Simulation summary

compound	symmetry	system	experiment	method	result
ordered Hf₀.₅Ti₀.₅O₂	I-4m2, no. 119	-	Hf0.5Ti0.5O2 (Pbcn): density = 7.21 g/cm³	r2SCAN meta-GGA	ρ 6.33 g/cc; formation energy with respect to competing phases 46 meV per atom; E_coh per atom 7.25 eV per atom
potassium chloride	P6₃/mmc, no. 194	-	KCl (Fm-3m): bulk modulus = 17.4 GPa (ultrasonic)	r2SCAN meta-GGA	K_0 19 GPa
SiC₃	C2/m, no. 12	-	-	HSE06, on the structure from r2SCAN	high-frequency dielectric constant (HSE06) 4.24
Pd4Au6Po4Te7	C2/m	no spin	-	r2SCAN+rVV10	E_form -0.1 eV per atom
Si(SO4)2	P-3	-	-	HSE06 with spin-orbit coupling where it matters, at 300 K	hole density-of-states effective mass (HSE06) 6.09 m₀
AgS	F-43m, no. 216	(210) face	-	r2SCAN meta-GGA	work function Φ 5.8 eV
nickel metavanadate	C2/m, no. 12	(10-1) face	-	r2SCAN+U	specific surface energy 0.6 J/m^2
ScNi₂YO₇	Imma, no. 74	temperature: 300	-	r2SCAN+U	c-axis lattice thermal conductivity at 300 K from the Boltzmann transport equation with r2SCAN+U 4.47 W/(m K)
SnMgCs₂Te₄	C2/c, no. 15	(001) face	-	r2SCAN+rVV10	valence band maximum below the vacuum level 4.5 eV
molybdenum monoarsenide	P-6m2, no. 187	-	-	r2SCAN meta-GGA	ρ 8.79 g/cc; formation energy with respect to competing phases 37 meV per atom; E_coh per atom 4.51 eV per atom; N(E_F) 0.42 per eV per atom
Y₄Si₃H₄Br₄F₁₀	P-1, no. 2	-	-	an independent-particle absorption spectrum (r2SCAN, shifted to HSE06's gap)	calculated absorption onset relative to the band gap 0.12 eV; 589 nm birefringence 0.112; RI at 589 nm 1.78
tristrontium tungstate	P2₁/c, no. 14	-	-	r2SCAN+U	modulus of rigidity 54 GPa; modulus of elasticity in tension 141 GPa
Zr₂NTe₂	P-3m1, no. 164	-	-	r2SCAN meta-GGA	hyperbolic bandwidth 0.19 eV; chroma C* 5; L* value 72; a* 5; CIE b* 1; lowest principal plasma energy 0.83 eV
MgAs₄	P4₁2₁2, no. 92	-	-	r2SCAN meta-GGA	modulus of rigidity 31 GPa; modulus of elasticity in tension 76 GPa
CuPd₄H₂	Immm, no. 71	-	-	r2SCAN meta-GGA	K_0 163 GPa
In₄LaNaI₈	I-4, no. 82	-	-	r2SCAN meta-GGA	volume 40 Å3/atom
CuLiO₂	C2/m, no. 12	temperature: 300	-	Boltzmann equation in r2SCAN+U	average lattice thermal conductivity at 300 K from the Boltzmann transport equation with r2SCAN+U 15.47 W/(m K); smallest eigenvalue of the κ_lat tensor (r2SCAN+U, T = 300 K) 5.66 W/(m K); ratio of the largest to the smallest principal lattice thermal conductivity at 300 K in r2SCAN with a Hubbard U correction 5.8; mode-averaged phonon linewidth normalized by frequency at 300 K in r2SCAN with a Hubbard U correction 3.6 %; coherence fraction κ_C/κ_L at 300 K (r2SCAN+U, BTE) 2.05 %
Th₇CeO₁₆	Fm-3m, no. 225	-	-	HSE06 hybrid DFT	calculated electronic band gap E_g with SOC included 3.56 eV; ρ 9.77 g/cc; formation energy with respect to competing phases 5 meV per atom
AlZn₃Ni₈Nb₄	Pm-3m, no. 221	-	-	r2SCAN meta-GGA	volume 13 Å3/atom
ordered Ba₀.₂Ca₀.₈Se	R-3m, no. 166	-	-	r2SCAN+rVV10	E_form -2.3 eV per atom
Ca4ScN3	R-3m	-	-	r2SCAN meta-GGA	volume 20 Å3/atom
WZnN₂	P3m1, no. 156	-	-	HSE06 hybrid DFT	calculated direct band gap 1.95 eV; ρ 10.99 g/cc; formation energy with respect to competing phases 9 meV per atom
Zr₂CaO₅	P2₁/c, no. 14	-	-	HSE06 hybrid DFT	total magnetic moment per atom 0.0 μ_B/atom
Ag2HgSiTe4	I-4	-	-	r2SCAN meta-GGA	K_0 44 GPa